Computed values

PET-OMat-S (machine-learned potential) gives Ga2AlNAs2 in No. 8 (remark: without LO-TO splitting) a highest phonon wavenumber at q = 0 (without LO–TO splitting) of 646 cm⁻¹.